| Formula | Symmetry | Method | Result |
|---|---|---|---|
| Al₂Cu₉Ru | P3̄m1 | DFT-PBEsol | N(E) within ~0.4 eV of EF 0.476 states/eV per atom |
| MgNaBO₃ | C2/c | DFT-PBEsol | formation energy -2.46 eV atom⁻¹ |